First-principles data

When the aqueous cleavage of the Al-P bond of AlCl2(H2O)-PH2 (a cluster model of AlP) by HCl (3 further explicit waters, etchant at 1 mol/L, its parts already together, a path on which the metal first binds the new group) is calculated with LC-ωPBE-D3(BJ)/SMD//B3LYP-D4 (remark: this method missed its lab check; includes the metal's uptake of water; the metal may hold too few waters), the ΔG(separated reactants → reactant complex) at 25 °C is 1.4 kJ/mol, the free energy of activation for step 1 (hydrogen transfer) relative to the separate reactants at 25 °C is 10.5 kJ/mol, the G_rel(INT1), separated-reactant reference, intact bond and no new group other than water on the metal, 25 °C is -102.8 kJ/mol, the Gibbs energy at 25 °C of the second transition state, where the aluminum–chlorine bond forms, referenced to infinitely separated reactants is -50.3 kJ/mol, the ΔG(separated reactants → Int2) at 25 °C, with the bond still intact and a new ligand other than water on the metal is -83.3 kJ/mol and the ΔG‡ for Al-P bond cleavage via TS3 measured from the separated reactants at 25 °C is -75.8 kJ/mol.